DFT results

Task: estimate the PBEsol ΔSCF on r²SCAN+rVV10 geometries result for a Si atom (in Cl2Si; bonded to 2 Cl, and to Cl and Si of the surface) of reacted SiCl2 (turned into Cl3Si (with Cl from the slab, on Si)) on Cl/Si(100)-(2×1) (1 ML, one Cl per dimer atom) (θ = 0.85 nm⁻²) (remark: not checked against measurements; other products may be lower).
Answer: core-level Si 2p3/2 binding-energy shift (relative to Si bonded to 2 Cl in gaseous SiCl2) -1.72 eV

Q: What does HSE06 ΔSCF on r²SCAN+rVV10 geometries give for a Si atom (bonded to N and 3 C) of intact adsorbed SiMe3(NMe2) on C-type (bixbyite) In2O3(111) without adsorbates (θ = 0.56 nm⁻²) (remark: not checked against measurements)?
A: The core-level Si 2p3/2 binding-energy shift (relative to Si bonded to N and 3 C in gaseous SiMe3(NMe2)) is 0.45 eV.

Task: estimate the PBEsol ΔSCF on r²SCAN+rVV10 geometries result for a Si atom (bonded to 2 H and 2 Cl, and to O of the surface) of intact adsorbed SiH2Cl2 on pristine monoclinic ZrO2(-111) (θ = 0.75 nm⁻²) (remark: not checked against measurements; at best metastable, as a reacted form is lower).
Answer: core-level Si 2p3/2 binding-energy shift (relative to Si bonded to 2 H and 2 Cl in gaseous SiH2Cl2) -1.95 eV

Task: estimate the PBEsol ΔSCF on r²SCAN+rVV10 geometries result for a Si atom (in C4H12NSi; bonded to 2 H and N, and to O of the surface) of the adsorbed product of the step O-H* + SiH2(NEt2)2 → O-SiH2(NEt2)* + HNEt2 on hydroxylated wurtzite ZnO(10-10), with 3.0 terminal OH, 3.0 bridging OH and 3.0 H2O per nm² (coverage 0.75 per nm²) (remark: not checked against measurements; the product may have lower forms).
Answer: core-level Si 2p3/2 binding-energy shift (relative to Si bonded to 2 H and 2 N in gaseous SiH2(NEt2)2) -0.75 eV

Q: What does r²SCAN ΔSCF on r²SCAN+rVV10 geometries give for a Si atom (in SiH3; bonded to 3 H, and to O of the surface) of reacted SiH3Cl (split into SiH3 (on O) and Cl (on Hf)) on pristine monoclinic HfO2(-111) (θ = 0.76 nm⁻²) (remark: not checked against measurements; other products may be lower)?
A: The core-level Si 2p3/2 binding-energy shift (relative to Si bonded to 3 H and Cl in gaseous SiH3Cl) is -1.47 eV, the initial-state part of the Si 2p3/2 shift (relative to Si bonded to 3 H and Cl in gaseous SiH3Cl) is -0.20 eV and the final-state (screening) part of the Si 2p3/2 shift (relative to Si bonded to 3 H and Cl in gaseous SiH3Cl) is -1.27 eV.

Q: What does RPBE ΔSCF on r²SCAN+rVV10 geometries give for a Si atom (in I2Si; bonded to 2 I, and to Co and Si of the surface) of reacted SiI4 (split into I2Si (on Co and Si) and 2 × I (on Co and Si)) on CoSi2(111) (bare, Si-Co-Si termination) (θ = 0.91 nm⁻²) (remark: not checked against measurements; other products may be lower)?
A: The core-level Si 2p3/2 binding-energy shift (relative to Si bonded to 4 I in gaseous SiI4, after adding the adsorbate-free surface's work function) is -3.32 eV.

Q: What does PBEsol ΔSCF on r²SCAN+rVV10 geometries give for a Si atom (in SiH3; bonded to 3 H, and to N of the surface) of the adsorbed product of the step SiH3(NSi2H6) → SiH3* + NSi2H6* on clean TiN(100) (θ = 0.86 nm⁻²) (remark: not checked against measurements; the program warned about the relaxation's electronic state; the product may have lower forms)?
A: The core-level Si 2p3/2 binding-energy shift (relative to Si bonded to 3 H and N in gaseous SiH3(NSi2H6), after adding the adsorbate-free surface's work function) is -2.62 eV.